DFT results

MgZn2SSeTe (space group P1) / rMS-RPBEl (remark: doubtful: it includes the strain energy of another functional's geometry) / alloy formation enthalpy from the Cm parent compounds Zn3SSeTe and Mg3SSeTe: 20.00 meV atom⁻¹
MgZn5S2Se2Te2 (space group P1) / AM05 (remark: doubtful: it includes the strain energy of another functional's geometry) / alloy formation enthalpy from the Cm parent compounds Zn3SSeTe and Mg3SSeTe: 18.40 meV atom⁻¹